Simulation summary

## OH-covered amorphous InGaZnO4 (6.9 nm⁻²), etch step *Ga + *OH + HF(g) + NH3(g) → *Ga-F + H2O(g) + NH3(g) (HF turning OH into H2O, with NH3 as the proton's relay, with its F going to Ga), 1.16 nm² slab cell
r²SCAN+rVV10 results
remark: one patch of a glass that a learned potential made; the surface is metastable, as it has a lower form
equilibrium length of the newly formed Ga-F bond in the optimized product structure: 1.75 Å